When CuCl2 (C2/m) is measured, the density is 3.386 g/cm³ and the cohesive energy is 2.85 eV per atom (heats of formation).
Task: estimate the r2SCAN+rVV10 result for tolbachite (cupric chloride) in C2/m, monoclinic.
Answer: ρ 3.51 g/cc, energy above the convex hull of competing phases -159 meV per atom and E_coh per atom 3.06 eV atom⁻¹

Q: What does DFT (r2SCAN) give for ordered Hf0.5Ti0.5Ni3 in P6_3/mmc, hexagonal?
A: The ρ is 10.01 g/cc, the energy above the convex hull of competing phases is 21 meV per atom, the E_coh per atom is 5.33 eV atom⁻¹ and the density of states at the Fermi energy is 0.18 per eV per atom.

In the lab, NbN (NaCl type, Fm-3m) shows a cohesive energy of 7.49 eV per atom. In the lab, NbN (δ, cubic, B1 (rock-salt), Fm-3m) shows a density of 8.47 g/cm³ (calculated from X-ray lattice constants).
Q: What does DFT (PBE) give for niobium mononitride in P6_3/mcm, hexagonal?
A: The ρ is 7.60 g/cc, the energy above the convex hull of competing phases is 216 meV per atom, the E_coh per atom is 7.07 eV atom⁻¹ and the density of states at the Fermi energy is 0.45 per eV per atom.

Q: What does DFT (r2SCAN) give for Mn3FeO7(OH) in Pm?
A: The ρ is 5.05 g/cc, the energy above the convex hull of competing phases is 22 meV per atom and the E_coh per atom is 4.84 eV atom⁻¹.

Task: estimate the DFT (PBE) result for Gd6Mg2Zn in I4/mmm, tetragonal.
Answer: ρ 6.72 g/cc, energy above the convex hull of competing phases 16 meV per atom, E_coh per atom 3.02 eV atom⁻¹ and density of states at the Fermi energy 1.21 per eV per atom

Q: What does DFT (r2SCAN) give for Ti6Pd2Cd in I4/mmm, tetragonal?
A: The ρ is 6.77 g/cc, the energy above the convex hull of competing phases is 14 meV per atom, the E_coh per atom is 4.47 eV atom⁻¹ and the density of states at the Fermi energy is 0.69 per eV per atom.

Q: What does DFT (PBEsol) give for LaAgAu in Pnma, orthorhombic?
A: The ρ is 10.60 g/cc and the density of states at the Fermi energy is 0.63 per eV per atom.

Q: What does DFT (r2SCAN) give for LuCoC2 in Amm2, orthorhombic?
A: The ρ is 9.50 g/cc, the energy above the convex hull of competing phases is -51 meV per atom, the E_coh per atom is 6.44 eV atom⁻¹ and the density of states at the Fermi energy is 0.38 per eV per atom.

Q: What does r2SCAN+rVV10 give for vacancy-ordered double perovskite rubidium hexabromotellurate in Fm-3m, cubic?
A: The ρ is 4.22 g/cc, the energy above the convex hull of competing phases is -82 meV per atom and the E_coh per atom is 2.64 eV atom⁻¹.

Task: estimate the DFT (r2SCAN) result for Cs3Pb3Bi in R3c, rhombohedral.
Answer: ρ 5.57 g/cc, energy above the convex hull of competing phases 42 meV per atom and E_coh per atom 2.22 eV atom⁻¹

Q: What does r2SCAN+rVV10 give for GdPt2Si2 in P4/nmm, tetragonal?
A: The ρ is 11.68 g/cc, the energy above the convex hull of competing phases is -71 meV per atom, the E_coh per atom is 6.39 eV atom⁻¹ and the density of states at the Fermi energy is 0.44 per eV per atom.

Q: What does DFT (r2SCAN) give for Cr2SiO6 in P42/mnm?
A: The ρ is 4.75 g/cc, the energy above the convex hull of competing phases is 87 meV per atom, the E_coh per atom is 5.56 eV atom⁻¹ and the density of states at the Fermi energy is 0.16 per eV per atom.